First-principles data

| Compound | Symmetry | System | Theory | Remark | Result |
|---|---|---|---|---|---|
| cubic BP | - | As<sub>i</sub> defect, charge -1, defect conc. 1E20 cm-3, w/o free-carrier scattering | HSE06 (partly with r2SCAN force constants) + T-matrix and Boltzmann transport | the same calculation in r2SCAN missed its lab check on dopants that give free carriers; from a small supercell, whose images affect the defect strongly | κ<sub>lat</sub> at room temperature with defect-induced IFC changes alone (defect mass set to zero) 216 W/m-K |
| 3C-SiC | F-43m | H on C's site, charge +3, no free-carrier scattering, 1e20 defects/cm³ | r2SCAN + T-matrix and Boltzmann transport | this method missed its lab check on dopants that give free carriers; rough, as an atom is too loosely held to be harmonic | lattice thermal conductivity at room temperature with defect scattering from the mass difference only 480 W/m-K |
| w-AlN | - | Fe<sub>Al</sub> defect, neutral defect with 5 unpaired electrons, concentration 1 × 10²⁰ cm⁻³, directionally averaged | HSE06 (partly with r2SCAN force constants) + T-matrix and Boltzmann transport | the same calculation in r2SCAN missed its lab check; leaves out scattering by the defect's spin or reorientation | phonon thermal conductivity at room temperature with mean free paths limited to 20 nm by boundary scattering 30.9 W/m-K; phonon thermal conductivity at room temperature with mean free paths limited to 100 nm by boundary scattering 68.0 W/m-K; phonon thermal conductivity at room temperature with mean free paths limited to 1000 nm by boundary scattering 123 W/m-K |
| rutile SnO2 | P42/mnm | Mg on Sn's site, charge -2, no free-carrier scattering, 1e20 defects/cm³, averaged over directions | PBEsol (partly with r2SCAN force constants) + T-matrix and Boltzmann transport | the same calculation in r2SCAN missed its lab check on dopants that give free carriers | lattice thermal conductivity at room temperature with defect scattering from the mass difference only 33.3 W/m-K |
| cubic BN | - | Cr<sub>B</sub> defect, 1 × 10^20 defects per cm^3, each with charge +1 and 2 unpaired electrons, no phonon scattering by free carriers | r2SCAN + T-matrix and Boltzmann transport | this method missed its lab check on dopants that give free carriers; the defect's scattering is probably a little low; leaves out scattering by the defect's spin or reorientation | phonon thermal conductivity at room temperature with mean free paths limited to 20 nm by boundary scattering 56.4 W/m-K; phonon thermal conductivity at room temperature with mean free paths limited to 100 nm by boundary scattering 136 W/m-K; phonon thermal conductivity at room temperature with mean free paths limited to 1000 nm by boundary scattering 232 W/m-K |
| rhombohedral ZnInGaO<sub>4</sub> | R3m | Na<sub>Ga</sub> defect, ordered host, 1×10²⁰ defects per cm³ in charge state -2, excluding free-carrier scattering | HSE06 (partly with r2SCAN force constants) + T-matrix and Boltzmann transport | the same calculation in r2SCAN missed its lab check on dopants that give free carriers; the defect's scattering is probably a little low; the real, disordered material conducts heat much less well | lattice thermal conductivity perpendicular to the c axis at room temperature 24.2 W/m-K; phonon thermal conductivity parallel to the c-axis at room temperature 17.4 W/m-K |
| cubic BAs | F-43m | F on As's site, charge +1, 1 unpaired electron, F relaxed off the site, no free-carrier scattering | HSE06 (partly with r2SCAN force constants) + T-matrix and Boltzmann transport | the same calculation in r2SCAN missed its lab check on dopants that give free carriers; leaves out scattering by the defect's spin or reorientation; rough, as it's largely extrapolated to long waves; from a small supercell, whose images affect the defect strongly | lattice thermal conductivity at room temperature for a defect concentration of 1 × 10²¹ cm⁻³ 29.6 W/m-K |
| corundum (Al<sub>2</sub>O<sub>3</sub>) | - | As<sub>O</sub> defect, As relaxed into a vacancy–As_i-like complex with q = +5, phonon–electron scattering omitted, directional avg. | PBEsol (partly with r2SCAN force constants) + T-matrix and Boltzmann transport | the same calculation in r2SCAN missed its lab check on dopants that give free carriers; the defect's scattering is probably a little low; rough, as an atom is too loosely held to be harmonic | 300 K lattice thermal conductivity at a defect density of 1E17 cm-3 36.4 W/m-K; lattice thermal conductivity (LTC) with 1 × 10^18 defects/cm^3 at room temperature 35.9 W/m-K; κ<sub>lat</sub>(300 K) at a defect concentration of 1×10¹⁹ cm⁻³ 32.1 W/m-K; lattice thermal conductivity (LTC) with 1 × 10^20 defects/cm^3 at room temperature 18.9 W/m-K |